DFT results

Calculations on orthorhombic Sr3Co2Ge7 (Cmmm) with r2SCAN meta-GGA yield a calculated bandgap of 0.00 eV.